First-principles data

We ran r2SCAN+SOC on tetragonal AuS2Tl (P4/mbm) and found that its average volume per atom is 25.1 Å3/atom.